First-principles data

amorphous-phase Ga2O3, Ga atom (bonded to 4 O; 3.85 Å from the defect) at an O vacancy (charge 0; the missing O was bonded to 4 Ga; nearest metals Ga at 2.0 Å, Ga at 2.1 Å, Ga at 2.3 Å, Ga at 2.3 Å and Ga at 3.1 Å) by HSE06 on r2SCAN geometries (remark: such values missed their lab check; a learned potential made the glass) => ⁷¹Ga quadrupole coupling constant (C_Q) 19.4 MHz
amorphous oxide with a metal composition of In:Ga:Zn = 1:4:1, Ga atom (bonded to 4 O at 1.83 to 1.87 Å), defect-free, quenched sample 4 by r2SCAN with semicore states (remark: such values missed their lab check; a learned potential made the glass) => ⁷¹Ga quadrupole coupling constant (C_Q) -11.7 MHz
indium gallium oxide (amorphous, 1 In per 5 Ga), Ga atom (bonded to 4 O; 3.09 Å from the defect) at interstitial H (charge -1; as a hydroxyl; nearest metals Ga at 2.6 Å, Ga at 2.6 Å, Ga at 2.8 Å, Ga at 2.8 Å and In at 3.0 Å) by HSE06 on r2SCAN geometries (remark: such values missed their lab check; a learned potential made the glass; the structure isn't a minimum in HSE06; metals trap two of the electrons, and in HSE06 such forms are almost never as stable as charge +1; includes a lasting rearrangement of the glass) => ⁷¹Ga quadrupole coupling constant (C_Q) 14.4 MHz
amorphous oxide with a metal composition of In:Ga:Zn = 1:3:6, Ga atom (bonded to 4 O; 3.03 Å from the defect) at interstitial H (charge -1; as a hydroxyl; nearest metals Ga at 2.5 Å, Zn at 2.5 Å, In at 3.0 Å, In at 3.0 Å and Ga at 3.0 Å) by LAK on r2SCAN geometries (remark: such values missed their lab check; a learned potential made the glass; it may ionize in a larger cell; metals trap two of the electrons, and in HSE06 such forms are almost never as stable as charge +1) => ⁷¹Ga quadrupole coupling constant (C_Q) 17.2 MHz